{"compound": "PbSiBi2", "space_group": "P3m1, No. 156", "method": "GGA-PBE", "mean Fermi speed [10⁵ m/s]": 7.072}
{"compound": "intermetallic ErNiBi", "space_group": "F-43m, No. 216", "system": "lattice fixed to that of ScNiBi", "method": "GGA-PBEsol", "mean Fermi speed [10⁵ m/s]": 0.991, "largest single-site spin moment (m_max) [Bohr magnetons]": 2.632}
{"compound": "cubic NbN", "method": "WC", "mean Fermi speed [10⁵ m/s]": 8.940}
{"compound": "intermetallic InBi", "space_group": "Pmmn, No. 59", "system": "-3% equibiaxial strain in (001), other strain components zero", "method": "r²SCAN+D4", "remark": "doubtful", "mean Fermi speed [10⁵ m/s]": 11.46}
{"compound": "intermetallic PtAgCuNi", "space_group": "Pmmm, No. 47", "method": "r²SCAN", "mean Fermi speed [10⁵ m/s]": 4.854}
{"compound": "intermetallic Mg2Pb", "space_group": "P-3m1, No. 164", "method": "PBEsol+D3(BJ)", "remark": "doubtful", "mean Fermi speed [10⁵ m/s]": 10.23}
{"compound": "B2 IrAl", "space_group": "Pm-3m", "system": "at 1.5 GPa", "method": "GGA-PBEsol", "mean Fermi speed [10⁵ m/s]": 4.669}
{"compound": "B2 PdCa", "method": "RPBE", "remark": "doubtful", "mean Fermi speed [10⁵ m/s]": 6.700}
{"compound": "intermetallic Na2CdPb", "space_group": "F-43m, No. 216", "method": "PBE+D3(BJ)", "remark": "doubtful", "mean Fermi speed [10⁵ m/s]": 7.392}
{"compound": "tin lead germanide SnPbGe2", "space_group": "Pmm2, No. 25", "method": "LDA", "mean Fermi speed [10⁵ m/s]": 9.390}
{"compound": "ordered Zr0.5Ti0.5Si", "space_group": "Pmm2, No. 25", "system": "at 10 GPa", "method": "GGA-PBE", "remark": "doubtful", "mean Fermi speed [10⁵ m/s]": 4.875}
{"compound": "Nb2GeS", "space_group": "Imm2", "method": "GGA-PBE", "mean Fermi speed [10⁵ m/s]": 3.351}
{"compound": "L12 PdNi3", "space_group": "Pm-3m, No. 221", "system": "without spin polarization", "method": "r²SCAN", "mean Fermi speed [10⁵ m/s]": 1.705, "total energy minus that of the run with ferromagnetic starting moments [meV per Ni atom]": 145.6}
{"compound": "AgGa", "space_group": "R-3m", "method": "GGA-PBEsol", "remark": "doubtful", "mean Fermi speed [10⁵ m/s]": 10.76}
{"compound": "α-Ta2C", "system": "biaxially strained by -2% in the (0001) plane", "method": "GGA-PBE", "remark": "doubtful", "mean Fermi speed [10⁵ m/s]": 4.072}
{"compound": "intermetallic TlInBi2", "space_group": "P4/mmm, No. 123", "method": "LDA", "remark": "doubtful", "mean Fermi speed [10⁵ m/s]": 6.110}
{"compound": "ordered Ga0.5Al0.5", "space_group": "Pm-3m, No. 221", "method": "SCAN", "remark": "doubtful", "mean Fermi speed [10⁵ m/s]": 15.88}
{"compound": "intermetallic SnPb3", "space_group": "P-4m2, No. 115", "method": "SCAN", "remark": "doubtful", "mean Fermi speed [10⁵ m/s]": 6.252}
{"compound": "intermetallic RhCo", "space_group": "R-3m, No. 166", "method": "GGA-PBEsol", "mean Fermi speed [10⁵ m/s]": 3.595, "spin polarization ratio near the Fermi energy [%]": -16.38, "largest single-site spin moment (m_max) [Bohr magnetons]": 1.718, "free-carrier plasma energy averaged over all directions [eV]": 7.680, "intraband plasma frequency ωp (E ∥ ab) [eV]": 7.976, "Drude plasma energy ħω_p along the c axis [eV]": 7.050}
{"compound": "GePbCSn", "space_group": "P3m1, No. 156", "method": "GGA-PBE", "mean Fermi speed [10⁵ m/s]": 3.764}
{"compound": "In", "space_group": "I4/mmm", "method": "r²SCAN", "remark": "doubtful", "mean Fermi speed [10⁵ m/s]": 14.94}
{"compound": "GaAuSSe", "space_group": "Cm, No. 8", "system": "biaxially strained by +0.5% in the (001) plane", "method": "PBE+D3(BJ)", "mean Fermi speed [10⁵ m/s]": 2.893, "energy relative to the unstrained structure [meV atom⁻¹]": 0.399, "mean biaxial stress (tension positive) [GPa]": 0.649}
{"compound": "1T-PtSe2", "space_group": "P-3m1", "method": "LDA", "remark": "doubtful", "mean Fermi speed [10⁵ m/s]": 4.484}
{"compound": "intermetallic IrCo2Al", "space_group": "Immm, No. 71", "system": "uniaxially strained by -0.5% along [100]", "method": "GGA-PBEsol", "mean Fermi speed [10⁵ m/s]": 2.304, "spin polarization ratio near the Fermi energy [%]": -52.26, "largest single-site spin moment (m_max) [Bohr magnetons]": 1.532, "energy relative to the unstrained structure [meV atom⁻¹]": 0.171, "σ (uniaxial, tension positive) [GPa]": -1.088}